Computed values

K7LiSi8 (Pa-3)
functional: r2SCAN meta-GGA
mean electron mass: 1.20 m_e

AlAg<sub>6</sub> (C2/m)
functional: r2SCAN meta-GGA
plasma frequency: 7.88 eV
rms Fermi velocity: 12.5 ×10⁵ m/s
resistivity times mean free path: 10.2 ×10⁻¹⁶ Ω m²
lowest plasma frequency: 7.29 eV
highest plasma frequency: 8.25 eV
resistivity times mean free path along best axis: 9.27 ×10⁻¹⁶ Ω m²

Sn<sub>2</sub>In<sub>2</sub>LaBa (P-3m1)
functional: r2SCAN meta-GGA
states at the Fermi level per eV per atom of its element (Sn 5p): 0.26

L10 RhV
functional: r2SCAN meta-GGA
energy of formation: -0.4 eV/atom

(C8H14N2)Br2 (P-1)
functional: r2SCAN+rVV10 shifted to the HSE06 gap
refractive index at long wavelengths: 1.77
electronic permittivity: 3.14
refractive index at 589 nm: 1.81
birefringence at long wavelengths: 0.226
birefringence at 589 nm: 0.254
Abbe number: 29

BaVMo2O8 (P-3m1)
functional: HSE06 hybrid DFT
calculated band gap: 1.7 eV

K2LiLuCl6 (Fm-3m)
functional: r2SCAN+rVV10 shifted to the HSE06 gap
refractive index at long wavelengths: 1.70
electronic permittivity: 2.88
refractive index at 589 nm: 1.72
Abbe number: 43
onset of direct absorption at 1 per μm: 6.69 eV
calculated onset above band gap: 0.16 eV

HfTiCo2Sb2 (Pm)
functional: r2SCAN meta-GGA
mean electron mass: 1.70 m_e

TiMo3As4 (Pm)
functional: r2SCAN meta-GGA
plasma frequency: 2.62 eV
rms Fermi velocity: 2.62 ×10⁵ m/s
resistivity times mean free path: 20.5 ×10⁻¹⁶ Ω m²
lowest plasma frequency: 2.18 eV
highest plasma frequency: 3.08 eV
resistivity times mean free path along best axis: 16.3 ×10⁻¹⁶ Ω m²

CuTlSbSe<sub>3</sub> (P2<sub>1</sub>/m)
functional: r2SCAN+rVV10
reflectance (450 nm): 44 %
reflectance (550 nm): 40 %
reflectance (633 nm): 39 %
reflectance (650 nm): 38 %

PuYK<sub>2</sub>O<sub>4</sub> (P2/m)
functional: r2SCAN meta-GGA
net moment: 0.0 μB/atom

Tl3La2CeS6 (C2/m)
functional: r2SCAN+rVV10
net moment: 0.1 μB/atom

RhFe<sub>4</sub>Zr<sub>5</sub> (P4/mmm)
functional: r2SCAN meta-GGA
energy of formation: -0.2 eV/atom

Ga<sub>3</sub>ZnPt<sub>4</sub>Ba<sub>2</sub> (P-4m2)
functional: r2SCAN meta-GGA
mean Bader charge (Ba): 1.31 e
mean Bader charge (Pt): -1.11 e
mean Bader charge (Zn): 0.38 e
mean Bader charge (Ga): 0.48 e

EuSrI<sub>4</sub> (P2/m)
functional: r2SCAN+rVV10
electrons per atom (filled shells, Eu 5d): 1.3
electrons per atom (filled shells, Eu 4f): 7.0
band centre from the valence band top (filled shells, Eu 4f): -0.08 eV
electrons per atom (filled shells, I 5p): 5.5
band centre from the valence band top (filled shells, I 5p): -3.73 eV

Mg<sub>5</sub>Ca<sub>3</sub>Si<sub>8</sub>O<sub>24</sub> (P1)
functional: r2SCAN meta-GGA
mean electron mass: 0.50 m_e

Rb2PaU2Se6 (C2/m)
functional: r2SCAN+rVV10
site moments (Pa): 1.09 μB
site moments (U): 2.59 μB

Co<sub>5</sub>LaP<sub>2</sub> (Immm)
functional: r2SCAN meta-GGA
site moments (La): -0.09 μB

Sc<sub>2</sub>DyRb<sub>3</sub>Te<sub>6</sub> (C2/m)
functional: r2SCAN+rVV10
remark: 4f levels left out
calculated band gap: 1.2 eV

AgTiB (R3m)
functional: r2SCAN meta-GGA
wavelength (dip in reflectance): 450 nm
reflectance (dip in reflectance): 35 %

La4Bi3N2 (C2/m)
functional: r2SCAN+rVV10
shear modulus: 18.3 GPa
Young's modulus: 46.2 GPa
Poisson ratio: 0.26
density: 7.37 g/cm³
hydrostatic bulk modulus: 24.6 GPa
universal anisotropy index: 3.7

CrP3O9 (P21/c)
functional: r2SCAN+U
Neel temperature: 2.7 K
mean field temperature: 5.1 K
Curie Weiss temperature: 3.5 K
magnon bandwidth: 1.7 meV
fastest magnon speed: 0.23 km/s
slowest magnon speed: 0.06 km/s

Ta<sub>2</sub>SnO<sub>6</sub> (C2/m)
functional: r2SCAN meta-GGA
shear modulus: 47.0 GPa
Young's modulus: 122 GPa
Poisson ratio: 0.30
density: 7.35 g/cm³
hydrostatic bulk modulus: 94.5 GPa
universal anisotropy index: 0.99

Sn<sub>2</sub>CaS<sub>3</sub> (P-3m1)
functional: HSE06 hybrid DFT
calculated least direct gap: 0.89 eV
calculated band gap with spin-orbit coupling: 0.85 eV
calculated least direct gap with spin-orbit coupling: 0.85 eV

weberite-type TaLa<sub>3</sub>O<sub>7</sub>
functional: r2SCAN shifted to the HSE06 gap
onset of direct absorption at 1 per μm: 5.30 eV
calculated onset above band gap: 0.27 eV
onset of direct absorption at 10 per μm: 5.46 eV
direct absorption at 589 nm: 0.00 per μm
efficiency of an ideal solar cell 0.5 μm thick by direct absorption: 0.0 %

Cr<sub>2</sub>YBa<sub>2</sub>F<sub>11</sub> (P3<sub>2</sub>)
functional: r2SCAN+U
other spins edge below the valence band top: 3.91 eV
other spins edge above the conduction band bottom: 1.11 eV

Co<sub>2</sub>SrGeN (Cmcm)
functional: r2SCAN meta-GGA
quadrupole coupling size (Co): 63.6 MHz
highest NQR line (Co): 13.5 MHz
field gradient Vzz (Ge): 4.96 ×10²¹ V/m²
field gradient's asymmetry (Ge): 0.24
quadrupole coupling size (Ge): 23.5 MHz
highest NQR line (Ge): 3.90 MHz

ordered NiIn<sub>0.5</sub>Ga<sub>0.5</sub> (P6<sub>3</sub>/mmc)
functional: r2SCAN meta-GGA
elastic constant (C11): 245 GPa
elastic constant (C12): 105 GPa
elastic constant (C13): 91.0 GPa
elastic constant (C33): 199 GPa
elastic constant (C44): 72.4 GPa

Ga<sub>4</sub>Co<sub>5</sub>Nb (P4/mmm)
functional: r2SCAN meta-GGA
mean Bader charge (Nb): 0.91 e
mean Bader charge (Co): -0.40 e
mean Bader charge (Ga): 0.28 e

Rb2NaGaF6 (Fm-3m)
functional: r2SCAN meta-GGA
energy above hull: 0.0 meV/atom
cohesive energy: 4.16 eV/atom
density: 4.27 g/cm³

ZrY<sub>3</sub> (P-6m2)
functional: r2SCAN meta-GGA
states at the Fermi level per eV per atom of its element (Y 4d): 0.59
states at the Fermi level per eV per atom of its element (Zr 4d): 0.94

Sc8P3Se4S (R-3m)
functional: r2SCAN meta-GGA
interband ε2 (3 eV): 6.2
interband ε2 (5 eV): 9.4